Simulation summary

We ran r2SCAN + transition-state theory with r2SCAN vibrations on vanadium disilicide in P6222, hexagonal (V-rich by 0.2 at.%) (remark: this method missed its lab check on diffusion in compounds; leaves out a mechanism that could be faster; a lower path may exist) and found that its E_a of V net-transport diffusivity (not tracer) at 300 °C, ∥ c is 5.56 eV, its log₁₀(D_c / cm² s⁻¹) for net V transport at 100 °C (non-tracer) is -75.8, its log₁₀(D_c / cm² s⁻¹) for net V transport at 300 °C (non-tracer) is -49.6, its log₁₀(D_c / cm² s⁻¹) for net V transport at 400 °C (non-tracer) is -42.3, its pre-exponential factor of the net-transport (non-tracer) diffusion coefficient of V along the c axis is 0.2 cm²/s and its activation volume ΔV* of the net-transport diffusion coefficient of V along c (not the tracer coefficient) is 0.61 atomic volumes.